Computed values

Crystal & Symmetry & Functional & Remark & Result \\
\hline
sulvanite VCu$_{3}$S$_{4}$ & P$\bar{4}$3m, #215 & HSE06 with spin–orbit coupling & - & undoped thermopower S at 900 K with relaxation time inversely proportional to the DOS 1043 μV K⁻¹ \\
Ga$_{2}$Ca$_{2}$Se$_{2}$S$_{3}$ & P$\bar{3}$m1, #164 & HSE06 with spin–orbit coupling & - & undoped thermopower S at 900 K with relaxation time inversely proportional to the DOS -1045 μV K⁻¹ \\
CIPS (InCuP$_{2}$S$_{6}$) & Cc, #9 & r2SCAN with spin–orbit coupling & - & undoped thermopower S at 900 K with relaxation time inversely proportional to the DOS -1035 μV K⁻¹ \\
AlInSrTe$_{4}$ & P4/nbm, #125 & HSE06 with spin–orbit coupling & - & undoped thermopower S at 600 K with relaxation time inversely proportional to the DOS -1058 μV K⁻¹ \\
TiGaSbO$_{6}$ & P4$_{2}$nm, #102 & r2SCAN with spin–orbit coupling & - & undoped thermopower S at 900 K with relaxation time inversely proportional to the DOS -282 μV K⁻¹ \\
ordered Mg$_{0.4}$Hg$_{0.2}$Zn$_{0.4}$Se & I$\bar{4}$m2, #119 & HSE06 with spin–orbit coupling & - & undoped thermopower S at 900 K with relaxation time inversely proportional to the DOS -1009 μV K⁻¹ \\
TlK & P6$_{3}$/mmc, #194 & r2SCAN with spin–orbit coupling & The undoped crystal's own electrons and holes change the coefficient by 10 μV/K or more up to 10²⁰ per cm³ at 300 K, up to 10²⁰ at 600 K and up to 10²⁰ at 900 K, and the second set's often at heavier doping and lower temperature too. Those values, of which some even have their sign reversed, hang on the overlap, and on giving electrons and holes the same relaxation time. r2SCAN can close a real gap & undoped thermopower S at room temperature with relaxation time inversely proportional to the DOS -29 μV K⁻¹; undoped thermopower S at 600 K with relaxation time inversely proportional to the DOS -19 μV K⁻¹; undoped thermopower S at 900 K with relaxation time inversely proportional to the DOS -4 μV K⁻¹ \\
CaRh2O4 & Pnma & r2SCAN with spin–orbit coupling & The undoped crystal's own electrons and holes change the coefficient by 10 μV/K or more up to 10¹⁹ per cm³ at 900 K, and the second set's often at heavier doping and lower temperature too. Those values, of which some even have their sign reversed, hang on the gap, and on giving electrons and holes the same relaxation time. r2SCAN usually makes a gap too narrow. HSE06 gives these bands a gap of 2.76 eV; The holes are so heavy that they may hop rather than move in bands, which the calculation assumes & undoped thermopower S at 600 K with relaxation time inversely proportional to the DOS -1023 μV K⁻¹ \\
As$_{8}$Te$_{9}$ & R$\bar{3}$m, #166 & HSE06 with spin–orbit coupling & - & undoped thermopower S at 900 K with relaxation time inversely proportional to the DOS -9 μV K⁻¹ \\
CuLaBaSe$_{3}$ & Cmcm, #63 & r2SCAN with spin–orbit coupling & - & undoped thermopower S at 600 K with relaxation time inversely proportional to the DOS -986 μV K⁻¹ \\
In$_{3}$CuP$_{2}$Te$_{2}$ & P$\bar{4}$m2, #115 & HSE06 with spin–orbit coupling & - & undoped thermopower S at room temperature with relaxation time inversely proportional to the DOS -1090 μV K⁻¹ \\
In$_{2}$Se$_{3}$ & P$\bar{3}$m1, #164 & HSE06 with spin–orbit coupling & - & undoped thermopower S at room temperature with relaxation time inversely proportional to the DOS -992 μV K⁻¹ \\
MoLu$_{2}$O$_{6}$ & C2/c, #15 & r2SCAN with spin–orbit coupling & - & undoped thermopower S at 900 K with relaxation time inversely proportional to the DOS 1038 μV K⁻¹ \\
herzenbergite (SnS) & - & HSE06 with spin–orbit coupling & - & undoped thermopower S at room temperature with relaxation time inversely proportional to the DOS -509 μV K⁻¹ \\
anorpiment (As2S3) & P-1 & r2SCAN with spin–orbit coupling & - & undoped thermopower S at 900 K with relaxation time inversely proportional to the DOS 324 μV K⁻¹ \\
Nb$_{2}$SrO$_{4}$ & Pbcm, #57 & r2SCAN with spin–orbit coupling & - & undoped thermopower S at 600 K with relaxation time inversely proportional to the DOS 949 μV K⁻¹ \\